Computed values

According to r²SCAN molecular dynamics, one impact of a neutral 25 eV Ne atom on adsorbate-free Cu(111) (normally incident, aimed 0.71 Å from one top-layer Cu atom and 1.90 Å from another, substrate temperature 0 K, depths relative to the highest substrate atom, negative above it) (remark: the pseudopotentials make the closest collision's repulsion too low; one trajectory, not a mean) has a kinetic energy of the substrate at t = 0.8 fs of 0.00 eV, a kinetic energy of the substrate at t = 5 fs of 0.00 eV, a kinetic energy of the substrate at t = 9.3 fs of 0.00 eV, a kinetic energy of the substrate at t = 13.6 fs of 0.02 eV, a kinetic energy of the substrate at t = 18.7 fs of 2.14 eV and a kinetic energy of the substrate at t = 19.9 fs of 3.69 eV.
According to r²SCAN molecular dynamics, one impact of a neutral 25 eV Ar atom on fully H-passivated, Si-terminated 4H-SiC(0001), one H per top Si (at normal incidence onto a 0 K slab, aimed 0.1 Å from the highest Si, flight line 0.10 Å from H (1.5 Å above the top) and 0.10 Å from Si (at the top), depth below the top host atom, heights above it negative) (remark: one trajectory, not a mean) has a kinetic energy of the substrate at t = 1.2 fs of 0.00 eV, a kinetic energy of the substrate at t = 7.1 fs of 0.00 eV, a kinetic energy of the substrate at t = 13 fs of 0.04 eV, a kinetic energy of the substrate at t = 19 fs of 0.43 eV, a kinetic energy of the substrate at t = 22.4 fs of 2.23 eV and a kinetic energy of the substrate at t = 26.5 fs of 8.62 eV.
According to r²SCAN molecular dynamics, one impact of a neutral 50 eV Ar atom on reconstructed amorphous SiO2 with F (30° off-normal incidence, trajectory 1.24 Å from O 2.6 Å beneath the top and 1.90 Å from Si 4.0 Å beneath the top, 0 K substrate, depths referenced to the uppermost host atom, positive downward, negative above it) (remark: one trajectory, not a mean; a learned potential made the glass) has a kinetic energy of the substrate at t = 0.8 fs of 0.00 eV, a kinetic energy of the substrate at t = 5 fs of 0.00 eV, a kinetic energy of the substrate at t = 9.2 fs of 0.01 eV, a kinetic energy of the substrate at t = 13.4 fs of 0.02 eV, a kinetic energy of the substrate at t = 17.6 fs of 0.07 eV and a kinetic energy of the substrate at t = 21.9 fs of 0.15 eV.
At the r²SCAN molecular dynamics level, one impact of a neutral 25 eV Kr atom on clean (100) surface of TiN (perpendicular impact aimed 0.1 Å from the highest Ti atom, trajectory 0.10 Å from an Ti 0.2 Å deep and 0.10 Å from an N 2.2 Å deep, slab temperature 0 K, depth increasing into the slab from zero at the host's highest atom, negative above it) (remark: one trajectory, not a mean) shows a kinetic energy of the substrate at t = 77.2 fs of 7.18 eV, a kinetic energy of the substrate at t = 110.7 fs of 9.41 eV, a kinetic energy of the substrate at t = 131.1 fs of 7.33 eV, a kinetic energy of the substrate at t = 148 fs of 8.87 eV, a kinetic energy of the substrate at t = 185.3 fs of 6.15 eV and a kinetic energy of the substrate at t = 202.2 fs of 6.02 eV.
According to r²SCAN molecular dynamics, one impact of a neutral 35 eV Ar atom on adsorbate-free amorphous Al2O3 (normally incident, offset 0.1 Å from the centre of the widest interatomic gap at the top, straight-line path 0.60 Å from the O 1.6 Å below the top and 1.78 Å from the Al 1.7 Å below the top, Ts = 0 K, depth positive into the host from its highest atom, negative above) (remark: one trajectory, not a mean; a learned potential made the glass) has a kinetic energy of the substrate at t = 32.8 fs of 12.90 eV, a kinetic energy of the substrate at t = 45.5 fs of 12.71 eV, a kinetic energy of the substrate at t = 101.2 fs of 11.20 eV, a kinetic energy of the substrate at t = 148.7 fs of 11.50 eV, a kinetic energy of the substrate at t = 202.8 fs of 10.75 eV and a kinetic energy of the substrate at t = 237.3 fs of 8.86 eV.
At the r²SCAN molecular dynamics level, one impact of a neutral 25 eV Ar atom on H-terminated Si(111) (one H per surface Si atom) (incident at 0° to the surface normal, trajectory 1.72 Å from H (height 1.5 Å above the top) and 1.72 Å from a top-level Si, 0 K slab, depth zero at the host's highest atom and increasing inward) (remark: one trajectory, not a mean) shows a kinetic energy of the substrate at t = 39.7 fs of 2.50 eV, a kinetic energy of the substrate at t = 47.6 fs of 3.01 eV, a kinetic energy of the substrate at t = 75.4 fs of 4.56 eV, a kinetic energy of the substrate at t = 205.8 fs of 6.46 eV, a kinetic energy of the substrate at t = 369.1 fs of 5.38 eV and a kinetic energy of the substrate at t = 532.1 fs of 4.80 eV.
At the r²SCAN molecular dynamics level, one impact of a neutral 35 eV Ar atom on Mo(110), with half a layer of O in threefold hollows (2×1) (incident along the normal, aimed at a point 0.1 Å from the highest atom, which is O, on a line that passes 0.10 Å from O 1.1 Å above the top and 1.65 Å from Mo at the top, slab at 0 K, depths below the host's highest atom, negative above it) (remark: one trajectory, not a mean) shows a kinetic energy of the substrate at t = 1 fs of 0.00 eV, a kinetic energy of the substrate at t = 6 fs of 0.00 eV, a kinetic energy of the substrate at t = 11 fs of 0.05 eV, a kinetic energy of the substrate at t = 16.1 fs of 1.28 eV, a kinetic energy of the substrate at t = 23.1 fs of 9.44 eV and a kinetic energy of the substrate at t = 52.8 fs of 21.08 eV.
At the r²SCAN molecular dynamics level, one impact of a neutral 50 eV Ne atom on adsorbate-free monoclinic HfO2(-111) (0° off-normal, 0 K slab, initial line of flight 0.80 Å from O (z = 1.2 Å) and 1.59 Å from Hf (z = 1.2 Å), depth z positive into the slab from the outermost host atom) (remark: one trajectory, not a mean) shows a kinetic energy of the substrate at t = 16.7 fs of 15.60 eV, a kinetic energy of the substrate at t = 22.2 fs of 16.54 eV, a kinetic energy of the substrate at t = 93.9 fs of 21.87 eV, a kinetic energy of the substrate at t = 212.1 fs of 17.50 eV, a kinetic energy of the substrate at t = 327.9 fs of 13.45 eV and a kinetic energy of the substrate at t = 513.9 fs of 12.18 eV.
According to r²SCAN molecular dynamics, one impact of a neutral 25 eV He atom on adsorbate-free W(100) (normal impact, in-plane distance from the aim point 1.45 Å for outermost-layer W and 1.35 Å for W at depth 1.5 Å, sample at 0 K, depths referenced to the topmost host atom, negative outward) (remark: the total energy wasn't well conserved; one trajectory, not a mean) has a kinetic energy of the substrate at t = 0.4 fs of 0.00 eV, a kinetic energy of the substrate at t = 2.2 fs of 0.00 eV, a kinetic energy of the substrate at t = 4.1 fs of 0.00 eV, a kinetic energy of the substrate at t = 6 fs of 0.00 eV, a kinetic energy of the substrate at t = 8 fs of 0.00 eV and a kinetic energy of the substrate at t = 10 fs of 0.02 eV.
According to r²SCAN molecular dynamics, one impact of a neutral 15 eV Ar atom on single free-standing layer of hexagonal BN (perpendicular impact aimed 0.71 Å off a top B and 0.73 Å off a top N, slab held at 0 K, depths counted downward from the highest host atom, negative above it) (remark: one trajectory, not a mean) has a kinetic energy of the substrate at t = 95.3 fs of 6.35 eV, a kinetic energy of the substrate at t = 122.4 fs of 7.54 eV and a kinetic energy of the substrate at t = 164.3 fs of 8.02 eV.
According to r²SCAN molecular dynamics, one impact of a neutral 25 eV Ar atom on β-Si3N4(0001) with 6.0 NH2 and 6.0 NH per nm², after adding 5.3 HCl per nm² (incident along the normal, on a line that passes 1.56 Å from Cl 2.5 Å above the top and 0.60 Å from H 0.7 Å above the top, slab at 0 K, depths below the host's highest atom, negative above it) (remark: one trajectory, not a mean) has a kinetic energy of the substrate at t = 39 fs of 4.82 eV, a kinetic energy of the substrate at t = 46 fs of 4.38 eV, a kinetic energy of the substrate at t = 71 fs of 7.50 eV, a kinetic energy of the substrate at t = 72.4 fs of 8.05 eV, a kinetic energy of the substrate at t = 206.8 fs of 8.19 eV and a kinetic energy of the substrate at t = 329 fs of 6.43 eV.